DFT results

crystal	space group	method	result
Mg<sub>2</sub>GaSn	No. 123	r²SCAN	per-atom electron population of the occupied Sn(5p) states 3.4; tin 5p band centre (filled states only, Fermi level at zero) -3.02 eV
BaNi<sub>2</sub>Ge<sub>2</sub>	No. 63	r²SCAN	per-atom electron population of the occupied Ba(5p) states 6.0; barium 5p band centre (filled states only, Fermi level at zero) -13.72 eV; per-atom electron population of the occupied Ni(3d) states 8.9; nickel 3d band centre (filled states only, Fermi level at zero) -1.98 eV; per-atom electron population of the occupied Ge(4s) states 1.6; germanium 4s band centre (filled states only, Fermi level at zero) -8.74 eV
TiTa<sub>2</sub>V<sub>2</sub>B<sub>6</sub>	No. 65	r²SCAN	per-atom electron population of the occupied B(2p) states 2.6; boron 2p band centre (filled states only, Fermi level at zero) -4.88 eV
trigonal dilithium hexafluorozirconate	-	r²SCAN	per-atom electron population of the occupied Zr(4d) states 1.5; centre of gravity of the occupied Zr 4d states with respect to the top of the valence band -2.26 eV; per-atom electron population of the occupied F(2p) states 5.6; centre of gravity of the occupied F 2p states with respect to the top of the valence band -1.15 eV
LiGdRhSb	F-43m	r²SCAN	per-atom electron population of the occupied Gd(5d) states 2.5; centre of gravity of the occupied Gd 5d states with respect to the top of the valence band -2.26 eV; per-atom electron population of the occupied Gd(4f) states 7.1; centre of gravity of the occupied Gd 4f states with respect to the top of the valence band -4.87 eV; per-atom electron population of the occupied Rh(4d) states 8.5; centre of gravity of the occupied Rh 4d states with respect to the top of the valence band -2.13 eV
C<sub>5</sub>H<sub>4</sub>N<sub>2</sub>O<sub>3</sub>S<sub>2</sub>	No. 2	r2SCAN+rVV10	per-atom electron population of the occupied C(2p) states 2.2; centre of gravity of the occupied C 2p states with respect to the top of the valence band -6.14 eV; per-atom electron population of the occupied H(1s) states 0.5; centre of gravity of the occupied H 1s states with respect to the top of the valence band -8.13 eV; per-atom electron population of the occupied O(2p) states 4.6; centre of gravity of the occupied O 2p states with respect to the top of the valence band -3.56 eV
C<sub>10</sub>H<sub>10</sub>O<sub>12</sub>Zn<sub>2</sub>	No. 14	r2SCAN+rVV10	per-atom electron population of the occupied O(2p) states 4.9; centre of gravity of the occupied O 2p states with respect to the top of the valence band -3.61 eV
K<sub>2</sub>MnU<sub>3</sub>O<sub>11</sub>	No. 167	r2SCAN+U	per-atom electron population of the occupied K(3p) states 6.0; centre of gravity of the occupied K 3p states with respect to the top of the valence band -12.03 eV; per-atom electron population of the occupied Mn(3d) states 5.1; centre of gravity of the occupied Mn 3d states with respect to the top of the valence band -2.15 eV; per-atom electron population of the occupied U(6d) states 1.7; centre of gravity of the occupied U 6d states with respect to the top of the valence band -3.86 eV
SrNi5Ge2	Immm	r²SCAN	per-atom electron population of the occupied Ni(3d) states 8.9; nickel 3d band centre (filled states only, Fermi level at zero) -1.87 eV; per-atom electron population of the occupied Ge(4s) states 1.5; germanium 4s band centre (filled states only, Fermi level at zero) -9.43 eV; per-atom electron population of the occupied Ge(4p) states 3.3; germanium 4p band centre (filled states only, Fermi level at zero) -3.85 eV
MnNb<sub>4</sub>Te<sub>8</sub>	No. 194	r2SCAN+rVV10	per-atom electron population of the occupied Te(5p) states 4.3; tellurium 5p band centre (filled states only, Fermi level at zero) -3.15 eV
Cs<sub>2</sub>TlTa<sub>6</sub>Cl<sub>18</sub>	No. 148	r2SCAN+rVV10	per-atom electron population of the occupied Cs(5p) states 6.0; centre of gravity of the occupied Cs 5p states with respect to the top of the valence band -8.43 eV; per-atom electron population of the occupied Tl(6s) states 2.0; centre of gravity of the occupied Tl 6s states with respect to the top of the valence band -3.95 eV; per-atom electron population of the occupied Tl(6p) states 0.7; per-atom electron population of the occupied Ta(5d) states 3.5
BaLaPd<sub>4</sub>Sn<sub>2</sub>	No. 187	r²SCAN	per-atom electron population of the occupied Ba(5p) states 6.0; barium 5p band centre (filled states only, Fermi level at zero) -13.82 eV; per-atom electron population of the occupied La(5d) states 1.9; lanthanum 5d band centre (filled states only, Fermi level at zero) -2.63 eV; per-atom electron population of the occupied La(4f) states 0.2; lanthanum 4f band centre (filled states only, Fermi level at zero) -2.19 eV
Hf<sub>2</sub>TiNi<sub>3</sub>PdAs<sub>4</sub>	No. 6	r²SCAN	per-atom electron population of the occupied Hf(5d) states 3.2; hafnium 5d band centre (filled states only, Fermi level at zero) -3.35 eV; per-atom electron population of the occupied Ti(3d) states 3.0; titanium 3d band centre (filled states only, Fermi level at zero) -2.33 eV; per-atom electron population of the occupied Ni(3d) states 8.9; nickel 3d band centre (filled states only, Fermi level at zero) -2.24 eV
ScPTe	Pnma	r²SCAN	per-atom electron population of the occupied Sc(3d) states 1.9; scandium 3d band centre (filled states only, Fermi level at zero) -2.75 eV; per-atom electron population of the occupied P(3p) states 3.5; phosphorus 3p band centre (filled states only, Fermi level at zero) -3.89 eV; per-atom electron population of the occupied Te(5s) states 1.7; tellurium 5s band centre (filled states only, Fermi level at zero) -11.65 eV
MnCrN<sub>2</sub>	No. 122	r²SCAN	per-atom electron population of the occupied Mn(3d) states 5.3; manganese 3d band centre (filled states only, Fermi level at zero) -3.28 eV; per-atom electron population of the occupied Cr(3d) states 4.4; chromium 3d band centre (filled states only, Fermi level at zero) -3.59 eV; per-atom electron population of the occupied N(2p) states 4.2; nitrogen 2p band centre (filled states only, Fermi level at zero) -5.03 eV
Co<sub>3</sub>RhSe<sub>8</sub>	No. 12	r2SCAN+rVV10	per-atom electron population of the occupied Co(3d) states 7.7; cobalt 3d band centre (filled states only, Fermi level at zero) -1.67 eV; per-atom electron population of the occupied Rh(4d) states 7.9; rhodium 4d band centre (filled states only, Fermi level at zero) -2.72 eV; per-atom electron population of the occupied Se(4p) states 4.3; selenium 4p band centre (filled states only, Fermi level at zero) -3.43 eV